First-principles data

| formula | system | functional | remark | standard deviation of the site-dependent formation energy for the charge state q = 0 [eV] |
|---|---|---|---|---|
| an O vacancy in amorphous InGaZnO4 (cooled at 270 K/ps) | Fermi level at the conduction band minimum, against ½O2 | HISS | a learned potential made the glass; not checked against measurements; some of its traps are shallow in r2SCAN, and may ionise in a larger cell | 0.50 |